S3 Se5 W4 (P3m1, No. 156), +0.75% axial strain in the [0001] direction by GFN1-xTB (tight binding) → hole mass (harmonic mean over directions) 0.774 m_e, energy relative to the unstrained cell 0.248 meV/atom, uniaxial stress, positive in tension 0.557 GPa
Ca3 O4 Zn1 (P4/mmm, No. 123) by DFT-PBEsol (remark: doubtful) → hole mass (harmonic mean over directions) 1.435 m_e